DFT results

[PET-OMat-S (machine-learned potential)] CsP2RbZn2 in P-3m1: volume = 28.1 Å³/atom
[rVV10] InGeCrF6 in P3, +0.75% uniaxial strain along [11-20]: calculated band gap = 2.04 eV